{"formula": "monoclinic PbSn4ZnSe6", "sg": "P2/m", "xc": "PBEsol", "formation energy from the elements [eV per atom]": -0.42}
{"formula": "orthorhombic Ba4BiI5", "sg": "Immm", "xc": "r²SCAN", "average volume per atom [Å³/atom]": 49.8}
{"formula": "hexagonal Cu2VGaO4", "sg": "P-6m2", "xc": "BEEF-vdW", "near-Fermi-level density of states (DOS, window half-width ≈ 0.4 eV) [states/eV per atom]": 0.312, "spin polarization ratio near the Fermi energy [%]": 97.86, "maximum atom-resolved spin moment [μ_B]": 1.807}
{"formula": "trigonal PdAuSb2", "sg": "P-3m1", "case": "at p = 2 GPa", "xc": "SevenNet-l3i5 (machine-learned potential)", "bulk modulus K [GPa]": 99}
{"formula": "tetragonal Fe5PtPd3Ni", "sg": "P4mm", "case": "-1% equibiaxial strain in (100)", "xc": "EAM (force field)", "average volume per atom [Å³/atom]": 12.7}
{"formula": "orthorhombic Al8SiCN4S2", "sg": "Amm2", "xc": "LAK", "near-Fermi-level density of states (DOS, window half-width ≈ 0.4 eV) [states/eV per atom]": 0.084}
{"formula": "monoclinic BaFeNO5", "sg": "Cm", "xc": "PBE+U", "average volume per atom [Å³/atom]": 16.6}
{"formula": "hexagonal niobium diboride (NbB2)", "sg": "P6/mmm", "case": "in the WB2 lattice", "xc": "PBEsol", "calculated band gap Eg [eV]": 0.00, "observed": "unstrained NbB2 (AlB2 type, P6/mmm): band gap 0 eV (a metal, no gap)"}
{"formula": "tetragonal W2IrPtNi2", "sg": "P4mm", "xc": "LAK", "remark": "doubtful: it includes the strain energy of another functional's geometry", "formation energy from the elements [eV per atom]": 0.07}
{"formula": "monoclinic C3H9Br2ITe", "sg": "C2/c", "xc": "PBEsol", "crystallographic density Dx [g/cm³]": 2.827, "mean NN distance [angstrom]": 1.465, "cell length a [angstrom]": 15.84, "unit-cell edge length b [angstrom]": 10.68, "lattice constant c [angstrom]": 14.77, "angle between the a and c axes of the conventional cell [deg]": 120.2}
{"formula": "Ti2RuSi2", "sg": "P4/mbm", "case": "-1.6% uniaxial strain along [100]", "xc": "revTPSS", "near-Fermi-level density of states (DOS, window half-width ≈ 0.2 eV) [states/eV per atom]": 0.577}
{"formula": "tetragonal ZnY2GeN4", "sg": "I-42m", "xc": "PBEsol", "stiffness matrix element C33 [GPa]": 155.3, "stiffness matrix element C44 [GPa]": 25.09, "Poisson's ratio (Hill)": 0.394, "longitudinal wave velocity of the polycrystalline aggregate [km/s]": 5.583, "polycrystalline transverse sound velocity [km/s]": 2.332, "Debye temperature derived from elastic moduli [K]": 321.9}